DFT results

Crystal; Case; Method; Remark; Shortest nonbonded distance from H of the adsorbed species to Cl of the substrate surface [angstrom]
SiH2(NEt2)2 adsorbed on Si(111), with one Cl on each top Si atom; not dissociated, surface concentration 0.65E14 cm-2; r²SCAN+rVV10; the gap nearly closes, so it's sensitive to the cell and method; 2.85